First-principles data

Within harmonic transition-state theory on r2SCAN+rVV10//rev-vdW-DF2, the step in which adsorbed N₂H₄ and adsorbed Br react to give adsorbed NH₂NH and adsorbed HBr on Mo(321) (remark: the same calculation in rev-vdW-DF2 missed its lab check on barriers; a lower path, on which other bonds change too, may exist) is found to have a 200 °C forward rate constant per site at unit coverages, log10(k/s⁻¹) of -8.7, a 300 °C forward rate constant per site at unit coverages, log10(k/s⁻¹) of -4.9, a 400 °C forward rate constant per site at unit coverages, log10(k/s⁻¹) of -2.2 and a 300 °C reverse rate constant per site at unit coverages, log10(k/s⁻¹) of 9.2. the fragmentation of surface-bound Mo(HCl)(NH)Cl₂ into surface-bound Mo(NH)Cl₂ and HCl on the (001) face of beta-Mo₂N terminated by molybdenum and nitrogen was studied in harmonic transition-state theory on optB88-vdW//rev-vdW-DF2 (remark: the same calculation in rev-vdW-DF2 missed its lab check on barriers), where its log10 of the forward rate constant in s⁻¹ at 200 °C equals 11.6, its log10 of the forward rate constant in s⁻¹ at 300 °C equals 12.0, its log10 of the forward rate constant in s⁻¹ at 400 °C equals 12.3 and its 300 °C reverse rate constant per site at unit coverages, log10(k/s⁻¹) equals 9.7. Within harmonic transition-state theory on r2SCAN+rVV10//rev-vdW-DF2, CHNH* → HCN* + H* on Al/Ir-terminated IrAl(110) (remark: the same calculation in rev-vdW-DF2 missed its lab check on barriers) is found to have a log10 of the forward rate constant in s⁻¹ at 200 °C of -1.3, a log10 of the forward rate constant in s⁻¹ at 300 °C of 1.3, a log10 of the forward rate constant in s⁻¹ at 400 °C of 3.2 and a 300 °C reverse rate constant per site at unit coverages, log10(k/s⁻¹) of 0.6. Within harmonic transition-state theory on r2SCAN+rVV10//rev-vdW-DF2, the reaction CH3CH(CH2)NC(CH3)NCH(CH3)CH3* → CH3CH(CH)NC(CH3)NCH(CH3)CH3* + H* on Co(0001) (remark: the same calculation in rev-vdW-DF2 missed its lab check on barriers; its magnetic state may differ from rev-vdW-DF2's) is found to have a log10 of the forward rate constant in s⁻¹ at 200 °C of 5.8, a log10 of the forward rate constant in s⁻¹ at 300 °C of 7.2, a log10 of the forward rate constant in s⁻¹ at 400 °C of 8.1 and a 300 °C reverse rate constant per site at unit coverages, log10(k/s⁻¹) of 6.5.